Calculated properties

compound & symmetry & case & lab value & functional & result \\
\hline
BiSeI & Pnma & - & density 7.16 g/cm³ (298 K, X-ray) & optB86b-vdW & ρ$_{calc}$ 7.01 g cm⁻³; formation energy with respect to competing phases -12 meV/atom \\
UPtSi & Pnma & no spin & - & r²SCAN & ρ$_{calc}$ 13.98 g cm⁻³; cohesive energy 5.92 eV atom⁻¹; density of states at the Fermi level 1.824 per eV per atom \\